DFT results

transition-state theory on optB88-vdW//r2SCAN+rVV10 (no better than guessing on published processes) gives the initial uptake of bis(N,N'-diisopropylacetamidinato)cobalt with no inhibitor on bare Cu(111) versus amorphous SiO2 with 4.1 OH per nm² (precursor at 10 Pa) (remark: r2SCAN+rVV10 missed its lab check on sticking probabilities; first steps on ideal surfaces, not a film's selectivity; one patch of a glass that a learned potential made; the slab has a lower form; this approach missed its lab check on selectivity; uptake on Cu(111) may be too high; uptake on SiO2 is rough) a base-10 logarithm of the uptake rate on Cu(111) relative to SiO2 at 150 °C of 0.0, a base-10 logarithm of the uptake rate on Cu(111) relative to SiO2 at 250 °C of 0.6 and a base-10 logarithm of the uptake rate on Cu(111) relative to SiO2 at 350 °C of 1.3.